Simulation summary

Within r²SCAN, Na3 Nb1 O8 in I-42m, tetragonal (remark: doubtful: it includes the strain energy of another functional's geometry) is found to have a formation energy from the elements of -1.50 eV per atom.